Calculated properties

| crystal | case | functional | remark | result |
|---|---|---|---|---|
| wurtzite Al0.67Sc0.33N with Ca on 2.08% of the cation sites and Ti on 2.08% of the cation sites | stress-free, one quasi-random Al30Sc16TiCaN48 cell, single domain | r²SCAN+rVV10 | not checked against measurements | e33 2.63 C/m²; e31 -0.70 C/m²; e15 -0.25 C/m²; clamped-film piezoelectric coefficient e31,f -2.48 C/m² |
| free-standing (100) slab of monoclinic (P21/c) ZrO2 with 6 cation layers | +3% equibiaxial strain, adsorbate-free | r²SCAN+rVV10 | not checked against measurements; the k-mesh can miss a band edge | mean IE of the two faces 7.59 eV; depth of the conduction band minimum below the vacuum level, averaged over both faces 3.72 eV; calculated bandgap (counting any surface states) 3.87 eV |
| bare, unpassivated (0001) surface of the α polymorph of Al2O3 | surface Al atom (bonded to 3 O, and to C of the adsorbate; 0.4 Å above the adsorbate-free surface's top heavy atom) beside intact adsorbed hexafluorobutadiene, surface concentration Γ = 0.73 nm⁻² | r²SCAN ΔSCF on r²SCAN+rVV10 geometries | its lab check passed, but had no case like this; its calibration, in a metal, may not carry over | Al 2p3/2 core ionization energy (relative to the vacuum level of the surface with no adsorbate, calibrated using one experimental peak) 77.63 eV |
| missing oxygen atom in amorphous Ga-Zn oxide with an Ga-to-Zn atomic ratio of 1:2 | S3 (156-atom structural model) | DD-PBE0 | a learned potential made the glass; not checked against measurements; corrected for the glass's own relaxation | long-range migration enthalpy Em from the ground-state site, q = +2 1.30 eV |
| 4H-SiC | hydrogen-oxygen pair (H(i)–O(C)), lowest-energy structure taken separately for each charge | r2SCAN | not checked against measurements | lowest principal value of the force dipole tensor at defect charge q = +1, Fermi level at the top of the valence band (positive when it dilates the crystal) -3.3 eV; median eigenvalue of Pij for q = +1 and EF = Ev (positive = lattice expansion) 0.4 eV; highest elastic dipole principal value for the defect with charge +1, Fermi level at the top of the valence band (expansion positive) 18.1 eV |
| a-Si3N4 surface bearing 4.3 NH2 groups and 4.3 NH groups per nm² | reaction [C2H3O2]* + HfI4 → I* + [C2H3O2]HfI3 at a full inhibitor layer of acetic acid (bound by AcOH + NH2* → C2H3O2* + NH3; 4.3 per nm²), less one molecule per cell,, cell footprint 1.16 nm², gas pressure set to 10 Pa | transition-state theory on ωB97M-V//r²SCAN+rVV10 | not checked against measurements; its edge-sharing tetrahedra may be unusually reactive; one patch of a glass that a learned potential made; the slab has a lower form; with estimated vibrations | log₁₀ of the net reaction rate per surface site (s⁻¹) at 150 °C, side reactions ignored -20.0; log₁₀ of the net reaction rate per surface site (s⁻¹) at 250 °C, side reactions ignored -13.6; log₁₀ of the net reaction rate per surface site (s⁻¹) at 350 °C, side reactions ignored -9.3 |
| amorphous In-Zn oxide (In:Zn = 1:3) | O atom (bonded to 2 In and 2 Zn; 2.89 Å from the defect) at an O vacancy (charge 0; the missing O was bonded to 2 In and 2 Zn; nearest metals Zn at 1.6 Å, Zn at 1.8 Å, In at 1.9 Å, In at 2.8 Å and Zn at 2.9 Å) | r2SCAN | such values missed their lab check; a learned potential made the glass | ¹⁷O NMR quadrupolar coupling parameter C_Q -2.98 MHz; asymmetry parameter η of the electric field gradient tensor 0.82 |
| clean C54 TiSi2(001) surface | Si atom (bonded to H and 3 Cl) of intact adsorbed SiHCl3, surface concentration Γ = 0.64 nm⁻² | r²SCAN+rVV10 | the thin slab distorts; the surface is metastable, as it has a lower form; at best metastable, as a reacted form is lower | d(Si–H) 1.46 Å; shortest Si-Cl bond distance 2.03 Å; length of the longest silicon–chlorine bond 2.07 Å; vertical position with respect to the top non-H surface atom prior to adsorption 3.2 Å |
| Cl atom loss from gaseous WCl5 to form WCl4 | - | r²SCAN-D4//ωB97X-D3(BJ) | not checked against measurements | bond dissociation energy D_0 2.92 eV |
| amorphous SiBCN network in which 8% of the atoms are hydrogen (simulation cell Si28B24N54C8H10) | reaction B-C + H2O → B-OH + H-C of one molecule with one B-C bond, one 1.59 Å bond picked for low TS energy, with 2 N and 1 C on the attacked B and 3 B and 1 Si on the leaving C, whose other bonds make 99°, 116° and 126° with the reacting bond | PBE0-D3(BJ) on r²SCAN+rVV10 geometries | the glass is a bond-switching model; this glass's gap and easiest reactions may be those of defects | calculated band gap at Γ of the host cell before the molecule is added 4.09 eV; calculated Γ-point band gap of the supercell in the pre-reaction complex 4.56 eV; calculated electronic gap of the cell at k = 0 in the transition state (TS) 4.12 eV; calculated supercell band gap at Γ in the product state 4.05 eV |
| α-quartz SiO2(0001) with 9.7 geminal silanols per nm² | etch step (*O)Si(OH)3 + H2O(g) → *OH + Si(OH)4(g) (H2O breaking the last Si-O back bond; once the site has reacted with 1 H2O), 1.44 nm² cell | r²SCAN+rVV10 | not checked against measurements; a better way to the gas may need less | desorption energy E_des of the volatile product 1.51 eV |
| baddeleyite-type HfO2 | hydrogen in an interstitial position, charge 0, spin 1/2, about C1 symmetry, nucleus: O with 3 Hf at 2.04 to 2.14 Å and 1 H at 2.20 Å, 2.2 Å from the atom with the most spin | r²SCAN on HSE06 geometries | this charge is never the stable one; in a test radical the isotropic part was over 25% off the all-electron value | ¹⁷O Fermi contact term -22.8 MHz; anisotropic ¹⁷O hyperfine coupling constant b (A∥ = a + 2b) -10.8 MHz |